{"compound": "Ge3SiO8", "space_group": "P3221", "system": "Cl on O's site, site 6c at 0.19 0.55 0.92, in the growth that favours it most", "method": "r2SCAN with HSE06 band edges", "remark": "further charges may be stable", "formation energy with the Fermi level at midgap [eV]": 0.93}
{"compound": "La3Ni3Si7", "space_group": "Amm2, No. 38", "system": "(001) slab, La-terminated, with Si and Si beneath", "method": "DFT-r2SCAN", "work function [eV]": 2.32}
{"compound": "BiInS3", "space_group": "Pnma, No. 62", "system": "S-on-Bi antisite", "method": "r2SCAN+rVV10 with HSE06 band edges", "remark": "further charges may be stable", "PL FWHM (300 K, hole capture, initial charge -1) [eV]": 0.34}
{"compound": "BaSbF5", "space_group": "Pbcm, No. 57", "system": "(010) slab, terminated by 2 F, with Sb beneath", "method": "DFT-r2SCAN", "surface energy γ [J m-2]": 0.26}
{"compound": "Zr3Pd4Bi2Sb2", "space_group": "I-42m, No. 121", "system": "(101) slab, terminated by a half layer of Bi, with Pd beneath", "method": "DFT-r2SCAN", "work function [eV]": 4.11}
{"compound": "InSbS4", "space_group": "P2/m, No. 10", "system": "(001) slab, terminated by 2 S, with InSb beneath", "method": "r2SCAN+rVV10", "displacement of surface sulfur atoms away from the middle of the slab [Å]": 0.01}
{"compound": "Bi3GaS6", "space_group": "Cmc2_1, No. 36", "system": "H at an interstitial site", "method": "r2SCAN+rVV10 with HSE06 band edges", "transition level (-/+) above Ev [eV]": 1.65, "transition level (-/+) below Ec [eV]": 0.50}
{"compound": "Sc2TiRh5B2", "space_group": "P4/mbm, No. 127", "system": "neutral Rh vacancy, 2c position, (x, y, z) = (0, 0.5, 0.5), rhodium-rich environment", "method": "DFT-r2SCAN", "ΔEf [eV]": 2.54}
{"compound": "AgAlSiSe4", "space_group": "I-4, No. 82", "system": "Ag vacancy, in the growth limit that most favours this defect", "method": "r2SCAN+rVV10 with HSE06 band edges", "remark": "further charges may be stable", "defect formation energy of the 0 charge state for EF at the valence band edge [eV]": 1.02, "defect formation energy of the -1 charge state for EF at the valence band edge [eV]": 1.17}
{"compound": "tetragonal PbTeO3", "system": "H at an interstitial site, in the growth limit that most favours this defect", "method": "r2SCAN with HSE06 band edges", "defect formation energy of the +1 charge state for EF at the valence band edge [eV]": -1.67, "defect formation energy of the -1 charge state for EF at the valence band edge [eV]": 4.49}
{"compound": "CuAl0.5Ga0.5Se2", "space_group": "I-42d, No. 122", "system": "chemically disordered alloy", "method": "DFT-r2SCAN", "ΔE_mix [meV atom⁻¹]": 0.7, "interaction parameter Ω [eV per shared site]": 0.012, "mass density [g/cm3]": 5.16, "relative excess volume V^E/V_Vegard [%]": 0.0}
{"compound": "Ba2Sb2O2Se3", "space_group": "C2/m, No. 12", "system": "(20-1) slab, Se-terminated, with Sb beneath", "method": "r2SCAN+rVV10", "mean of the two principal surface stresses (tension positive) [N/m]": 0.0}
{"compound": "BaAl2Sb2O7", "space_group": "R32, No. 155", "system": "O vacancy, Wyckoff site 18f, x = -0.0, y = 0.59, z = 0.07", "method": "DFT-HSE06", "remark": "further charges may be stable", "transition level (0/2+) above Ev [eV]": 1.82, "transition level (0/2+) below Ec [eV]": 2.62, "acceptor level (-/0) above Ev [eV]": 4.33, "acceptor level (-/0) below Ec [eV]": 0.11}
{"compound": "TiIrPtAl", "space_group": "I-4m2", "system": "(112) surface, ending in TiIrPtAl over TiIrPtAl", "method": "DFT-r2SCAN", "work function [eV]": 4.54}
{"compound": "Mn2Fe", "space_group": "C2/c, No. 15", "system": "(20-1) slab, Mn-terminated, with Fe, Mn and Mn beneath", "method": "DFT-r2SCAN", "surface energy γ [J m-2]": 2.14}
{"compound": "Sr2PdCuGa4", "space_group": "Amm2, No. 38", "system": "(001) slab, Sr-terminated, with 2 Ga beneath", "method": "DFT-r2SCAN", "work function [eV]": 2.28}
{"compound": "Zn4CoO5", "space_group": "P3m1, No. 156", "system": "(10-10) slab, Zn3Co2O5-terminated, with Zn5O5 beneath and, on the other side, Zn5O5-terminated, with Zn3Co2O5 beneath", "method": "r2SCAN+U", "average surface formation energy [J m-2]": 1.14, "offset of occupied surface levels above the VB edge [eV]": 0.43, "mean tensile surface stress τ (in-plane average) [N/m]": -1.3}
{"compound": "Cu2Cd0.25Mn0.75SiSe4", "space_group": "Pmn2_1, No. 31", "system": "chemically disordered alloy", "method": "DFT-r2SCAN", "enthalpy of formation [eV per atom]": -0.50}
{"compound": "Sr4SnO6", "space_group": "R-3c", "system": "(10-11) surface, ending in Sr over O, from the bulk band edges", "method": "DFT-r2SCAN", "E_vac − E_CBM [eV]": 1.00}
{"compound": "Al2BiSb", "space_group": "I-42d, No. 122", "system": "(101) slab, terminated by a half layer of Bi, with Al beneath, from the bulk band edges", "method": "DFT-HSE06", "E_vac − E_CBM [eV]": 3.37}
{"compound": "Mg3WN4", "space_group": "Pmn2_1, No. 31", "system": "O dopant on a N site, 2a position (0, 0.14, 0.6), optimal growth conditions for forming this defect", "method": "r2SCAN with HSE06 band edges", "defect formation energy of the +1 charge state for EF at the valence band edge [eV]": -1.24, "defect formation energy of the 0 charge state for EF at the valence band edge [eV]": 2.53, "defect formation energy of the -1 charge state for EF at the valence band edge [eV]": 6.38, "defect formation energy of the -2 charge state for EF at the valence band edge [eV]": 11.36}
{"compound": "Y4Ag3Au", "space_group": "P4/mmm, No. 123", "system": "(100) slab, terminated by Ag2Au (out of Ag3Au), with 4 Y beneath", "method": "DFT-r2SCAN", "work function [eV]": 4.05}
{"compound": "Ni0.333Mg0.667Ta2O6", "space_group": "P4_2/mnm, No. 136", "system": "chemically disordered alloy", "method": "r2SCAN+U", "ΔE_mix [meV atom⁻¹]": 0.0, "interaction parameter Ω [eV per shared site]": -0.001, "net spin moment ms [Bohr magnetons per atom]": 0.00, "mass density [g/cm3]": 8.01, "relative excess volume V^E/V_Vegard [%]": 0.0}
{"compound": "BaPd(SO4)2", "space_group": "C2/m, No. 12", "system": "Cl dopant on an O site, Wyckoff position 4i (0.36, 0, 0.03)", "method": "DD-RSH-CAM", "transition level (-/+) above Ev [eV]": 4.36, "transition level (-/+) below Ec [eV]": 2.34}